DFT results

polar orthorhombic (Pca21) HfO2 with Y on 6.25% of the cation sites and compensating vacancies on 1.56% of the O sites, (111) film at +2% biaxial strain, one quasi-random Hf30Y2O63 cell, uniform polarization reversal with the polar and spacer layers swapping roles; DFT-PBEsol (remark: the same calculation in r2SCAN+rVV10 missed its lab check; another path to the same state is lower; real films switch at far lower fields); intrinsic switching field from the maximum slope of the energy path, forward 16.0 MV/cm; intrinsic coercive field from the maximum slope of the switching path, backward 12.9 MV/cm
o-ZrO$_{2}$ (Pca2_1) anion-codoped with N (3.12% of the anion sites) and H (3.12% of the anion sites), stress: 0, cell: Zr$_{32}$O$_{60}$N$_{2}$H$_{2}$, polarization switching: homogeneous, path: via tetragonal; DFT-r2SCAN (remark: the same calculation in r2SCAN+rVV10 missed its lab check; real films switch at far lower fields); intrinsic switching field from the maximum slope of the energy path, forward 9.4 MV/cm; intrinsic coercive field from the maximum slope of the switching path, backward 9.4 MV/cm